Calculated properties

r²SCAN+rVV10 with independent particles and G0W0's gap gives Rb2NaGaSb2 (Ibam) an independent-particle electronic dielectric constant of 7.33, a spread of the absorption onset energy E_onset between polarisations of 0.02 eV, a theoretical maximum solar cell efficiency for a film 500 nm thick of 20.0 % and an absorption coefficient at 1064 nm of 0.00 per μm.